With r²SCAN, we obtain for monoclinic RuSrO3 [C2/m] (300 K) a single-grain lattice thermal conductivity κl (a axis, 100 nm grain) of 3.5 W/m-K, a phonon thermal conductivity in the b direction inside one 100 nm grain of 13 W/m-K and a lattice thermal conductivity along the c axis within a single 100 nm grain of 4.5 W/m-K.

Calculations on trigonal CrTbTeO6 [P-31c] (300 K) with r2SCAN+U yield a single-grain lattice thermal conductivity κl (a axis, 100 nm grain) of 7.5 W/m-K, a phonon thermal conductivity in the b direction inside one 100 nm grain of 7.5 W/m-K and a lattice thermal conductivity along the c axis within a single 100 nm grain of 6.0 W/m-K.

Calculations on tetragonal Zn2GeS4 [I-42m] (300 K) with r²SCAN yield a single-grain lattice thermal conductivity κl (a axis, 100 nm grain) of 4.1 W/m-K, a phonon thermal conductivity in the b direction inside one 100 nm grain of 4.1 W/m-K and a lattice thermal conductivity along the c axis within a single 100 nm grain of 7.2 W/m-K.

With r²SCAN, we obtain for BaBiAsO6 [P312] (at 300 K) a single-grain lattice thermal conductivity κl (a axis, 100 nm grain) of 4.0 W/m-K, a phonon thermal conductivity in the b direction inside one 100 nm grain of 4.0 W/m-K and a lattice thermal conductivity along the c axis within a single 100 nm grain of 2.3 W/m-K.

Calculations on orthorhombic BaP10 [Cmc21] (600 K) with r²SCAN yield a single-grain lattice thermal conductivity κl (a axis, 100 nm grain) of 2.2 W/m-K, a phonon thermal conductivity in the b direction inside one 100 nm grain of 0.35 W/m-K and a lattice thermal conductivity along the c axis within a single 100 nm grain of 0.80 W/m-K.

Calculations on Zn2SiO4 [I-42m] (at 300 K) with r²SCAN yield a single-grain lattice thermal conductivity κl (a axis, 100 nm grain) of 7.9 W/m-K, a phonon thermal conductivity in the b direction inside one 100 nm grain of 7.9 W/m-K and a lattice thermal conductivity along the c axis within a single 100 nm grain of 10 W/m-K.

With r²SCAN, we obtain for trigonal In4Bi2S9 [P-3c1] (300 K) a single-grain lattice thermal conductivity κl (a axis, 100 nm grain) of 1.2 W/m-K, a phonon thermal conductivity in the b direction inside one 100 nm grain of 1.2 W/m-K and a lattice thermal conductivity along the c axis within a single 100 nm grain of 1.3 W/m-K.

Calculations on monoclinic MgCa2N2 [P21/c] (600 K) with r²SCAN yield a single-grain lattice thermal conductivity κl (a axis, 100 nm grain) of 2.4 W/m-K, a phonon thermal conductivity in the b direction inside one 100 nm grain of 3.0 W/m-K and a lattice thermal conductivity along the c axis within a single 100 nm grain of 3.1 W/m-K.

With r²SCAN, we obtain for orthorhombic PtBaH4 [Immm] (300 K) a single-grain lattice thermal conductivity κl (a axis, 100 nm grain) of 3.2 W/m-K, a phonon thermal conductivity in the b direction inside one 100 nm grain of 4.2 W/m-K and a lattice thermal conductivity along the c axis within a single 100 nm grain of 3.9 W/m-K.

Calculations on zircon-type TmPO4 (600 K) with r²SCAN yield a single-grain lattice thermal conductivity κl (a axis, 100 nm grain) of 4.9 W/m-K, a phonon thermal conductivity in the b direction inside one 100 nm grain of 4.9 W/m-K and a lattice thermal conductivity along the c axis within a single 100 nm grain of 6.2 W/m-K.

With r2SCAN+rVV10, we obtain for SrYAgTe2Se [Cmcm] (at 300 K) a single-grain lattice thermal conductivity κl (a axis, 100 nm grain) of 1.5 W/m-K, a phonon thermal conductivity in the b direction inside one 100 nm grain of 0.76 W/m-K and a lattice thermal conductivity along the c axis within a single 100 nm grain of 1.1 W/m-K.

With r²SCAN, we obtain for monoclinic MgSr3Si2O8 [C2/c] (600 K) a single-grain lattice thermal conductivity κl (a axis, 100 nm grain) of 1.4 W/m-K, a phonon thermal conductivity in the b direction inside one 100 nm grain of 1.2 W/m-K and a lattice thermal conductivity along the c axis within a single 100 nm grain of 1.3 W/m-K.

With r²SCAN, we obtain for triclinic SrMg2As2O8 [P-1] (300 K) a single-grain lattice thermal conductivity κl (a axis, 100 nm grain) of 2.6 W/m-K, a phonon thermal conductivity in the b direction inside one 100 nm grain of 1.7 W/m-K and a lattice thermal conductivity along the c axis within a single 100 nm grain of 1.9 W/m-K.

Calculations on orthorhombic Al5As3Se3 [Pmm2] (300 K) with r²SCAN yield a single-grain lattice thermal conductivity κl (a axis, 100 nm grain) of 13 W/m-K, a phonon thermal conductivity in the b direction inside one 100 nm grain of 4.4 W/m-K and a lattice thermal conductivity along the c axis within a single 100 nm grain of 6.3 W/m-K.

Calculations on stillwellite-type PrGeBO5 [P31] (600 K) with r²SCAN yield a single-grain lattice thermal conductivity κl (a axis, 100 nm grain) of 1.5 W/m-K, a phonon thermal conductivity in the b direction inside one 100 nm grain of 1.5 W/m-K and a lattice thermal conductivity along the c axis within a single 100 nm grain of 3.0 W/m-K.

Calculations on triclinic CrY6Si2S14 [P1] (600 K) with r²SCAN yield a single-grain lattice thermal conductivity κl (a axis, 100 nm grain) of 0.90 W/m-K, a phonon thermal conductivity in the b direction inside one 100 nm grain of 0.87 W/m-K and a lattice thermal conductivity along the c axis within a single 100 nm grain of 0.84 W/m-K.

With r²SCAN, we obtain for rhombohedral YSb5O12 [R-3m] (300 K) a single-grain lattice thermal conductivity κl (a axis, 100 nm grain) of 1.3 W/m-K, a phonon thermal conductivity in the b direction inside one 100 nm grain of 1.3 W/m-K and a lattice thermal conductivity along the c axis within a single 100 nm grain of 0.93 W/m-K.

Calculations on hexagonal AuAgY2O4 [P-6m2] (300 K) with r²SCAN yield a single-grain lattice thermal conductivity κl (a axis, 100 nm grain) of 7.0 W/m-K, a phonon thermal conductivity in the b direction inside one 100 nm grain of 7.0 W/m-K and a lattice thermal conductivity along the c axis within a single 100 nm grain of 8.6 W/m-K.

Calculations on In2TeO6 [P321] (at 300 K) with r²SCAN yield a single-grain lattice thermal conductivity κl (a axis, 100 nm grain) of 4.1 W/m-K, a phonon thermal conductivity in the b direction inside one 100 nm grain of 4.1 W/m-K and a lattice thermal conductivity along the c axis within a single 100 nm grain of 4.8 W/m-K.

Calculations on CuInSnS4 [Imma] (at 600 K) with r²SCAN yield a single-grain lattice thermal conductivity κl (a axis, 100 nm grain) of 1.5 W/m-K, a phonon thermal conductivity in the b direction inside one 100 nm grain of 1.2 W/m-K and a lattice thermal conductivity along the c axis within a single 100 nm grain of 1.3 W/m-K.

With r²SCAN, we obtain for triclinic Zr3Lu4O12 [P1] (300 K) a single-grain lattice thermal conductivity κl (a axis, 100 nm grain) of 2.2 W/m-K, a phonon thermal conductivity in the b direction inside one 100 nm grain of 2.1 W/m-K and a lattice thermal conductivity along the c axis within a single 100 nm grain of 2.0 W/m-K.

With r2SCAN+U, we obtain for tetragonal MnGe2O6 [P42/mnm] (600 K) a single-grain lattice thermal conductivity κl (a axis, 100 nm grain) of 10 W/m-K, a phonon thermal conductivity in the b direction inside one 100 nm grain of 10 W/m-K and a lattice thermal conductivity along the c axis within a single 100 nm grain of 13 W/m-K.

Calculations on tetragonal FeBa3SbO7 [I4mm] (600 K) with r2SCAN+U yield a single-grain lattice thermal conductivity κl (a axis, 100 nm grain) of 2.8 W/m-K, a phonon thermal conductivity in the b direction inside one 100 nm grain of 2.8 W/m-K and a lattice thermal conductivity along the c axis within a single 100 nm grain of 0.90 W/m-K.

Calculations on tetragonal AlInMgSe4 [I-4] (300 K) with r2SCAN+rVV10 yield a single-grain lattice thermal conductivity κl (a axis, 100 nm grain) of 2.5 W/m-K, a phonon thermal conductivity in the b direction inside one 100 nm grain of 2.5 W/m-K and a lattice thermal conductivity along the c axis within a single 100 nm grain of 3.6 W/m-K.